Computed values

Crystal & Symmetry & System & Functional & Remark & Ionization potential [eV] \\
\hline
InGaAl3As5 & R3m & (11-20) surface, 6.2 Å film & HSE06 & - & 5.61 \\
Sn2PbSeTe2(11-20) & #156 & t_film = 6.6 Å & RPBE & - & 4.26 \\
HfPtSi(110) & #216 & t_film = 10.8 Å & PBE & - & 4.09 \\
In3AlGaN2As3 & Cm & (010) surface, 7.8 Å film & PBE+D3 & - & 5.00 \\
BeCdSn2P4(100) & #82 & t_film = 8.5 Å & PBE+D3 & - & 4.68 \\
Bi3SbTe6 & #6 & ultrathin sheet, 2-layer & r2SCAN+rVV10 & doubtful & 5.24 \\
CdZnTe2 & P3m1 & (11-20) surface, 4.5 Å film & HSEsol & - & 6.21 \\
InCl(001) & #63 & t_film = 11.3 Å & PBE & - & 5.25 \\